DFT results

Compound, Symmetry, Case, Theory, Remark, Result
4H-SiC, -, "interstitial H (H_i), 4H, q = +1, without phonon-carrier scattering, isotropic average", HSE06 (partly with r2SCAN force constants) + T-matrix and Boltzmann transport, "the same calculation in r2SCAN missed its lab check on dopants that give free carriers; the defect's scattering is probably a little low; rough, as an atom is too loosely held to be harmonic", "k_L (300 K, defect conc. 1e17 cm⁻³) 469 W/(m·K); lattice thermal conductivity at 300 K for a defect concentration of 1 × 10¹⁸ cm⁻³ 451 W/(m·K); κ_L at 300 K with 1 × 10¹⁹ defects/cm³ 379 W/(m·K); lattice heat conductivity for 1 × 10²⁰ defects per cubic centimetre at 300 K 241 W/(m·K); phonon thermal conductivity at 300 K and a defect density of 1 × 10²¹ cm⁻³ 103 W/(m·K)"
Al3Ti, I4/mmm, H_i diffusion, RPBE on rescaled r2SCAN geometries, not checked against measurements, 3D migration energy barrier E_m without zero-point correction 0.89 eV; ZPE-corrected 3D migration barrier (ZPE from r2SCAN) 0.88 eV
gaseous NiClBr, -, name: bromochloronickel, PBE0-D3(BJ)//ωB97X-D3(BJ), not checked against measurements, vertical ionization potential 10.65 eV; adiabatic EA 2.87 eV
the reaction Ru(CH2CHCHCH2)(PhEt)* → Ru(CH2CHCHCH)(PhEt)* + H* on Ru(10-15), -, PhEt: ethylbenzene, r2SCAN+rVV10//rev-vdW-DF2, the same calculation in rev-vdW-DF2 missed its lab check, "E_TS − E_IS, with the adsorbed reactant as initial state 0.72 eV; E_TS relative to the gas-phase reactant -4.35 eV"
amorphous phase of In-Ga-Zn-O with 3:1:2 cation stoichiometry, -, "O atom (bonded to 1 In, 1 Ga and 1 Zn at 1.84 to 2.25 Å), undefected host, quenched structure no. 5", HSE06 on r2SCAN geometries, "such values missed their lab check; a learned potential made the glass; the sign means little, as η is near 1", C_Q (e²qQ/h) of ¹⁷O -3.58 MHz
"SiCl4 on Ge(100)-(2×1) where every dimer carries one SH on one atom and one H on the other, the SH always on the same side of the row", -, "non-dissociative adsorption, θ = 0.78 nm⁻²", r2SCAN+rVV10, not checked against measurements, ΔE_ads (negative means binding) -0.31 eV
clean (001) face of TiSi2 in the C54 structure, -, "O atom (bonded to H and O, and to Ti of the surface) of intact adsorbed H2O2, coverage 0.64 × 10¹⁴ cm⁻²", PBEsol ΔSCF on r2SCAN+rVV10 geometries, "its lab check passed, but had no case like this; the thin slab distorts; the surface is metastable, as it has a lower form; at best metastable, as a reacted form is lower", oxygen 1s electron binding energy below the Fermi level after calibration against a single experimental peak 533.14 eV
amorphous SiO2 with 4.1 OH per nm², -, "(cyclopentadienyl)tris(dimethylamido)hafnium adsorbed on a full inhibitor layer of butanoic acid (bound by nPrCOOH + OH* → C4H7O2* + H2O; 3.4 per nm²), less one molecule per cell,, 1.45 nm² cell", r2SCAN+rVV10, not checked against measurements; one patch of a glass that a learned potential made; the slab has a lower form, molecular adsorption energy (negative if bound) -1.21 eV